First-principles data

compound, symmetry, system, theory, result
monoclinic CuNbO3, "P21/c, No. 14", -, PBEsol, lowest q = 0 optical phonon frequency ν_opt (minus sign if imaginary) 69.51 1/cm; strong-absorption onset (α = 10 μm⁻¹) 1.532 eV; optical reflectivity at a wavelength of 589 nm 36.31 %; refractive index at 589 nm 3.275; k at 589 nm 1.515; refractive index at 193 nm 1.910
trigonal Sn3SeTe2, "P-3m1, No. 164", -1% uniaxial strain along [0001], r2SCAN, lowest q = 0 optical phonon frequency ν_opt (minus sign if imaginary) -56.37 1/cm
orthorhombic LaCoGaSi, "Cmcm, No. 63", -, HSE06, lowest q = 0 optical phonon frequency ν_opt (minus sign if imaginary) 32.10 1/cm
UMo6S8, R-3, -, PET-OMat-S (machine-learned potential), lowest q = 0 optical phonon frequency ν_opt (minus sign if imaginary) 55.03 1/cm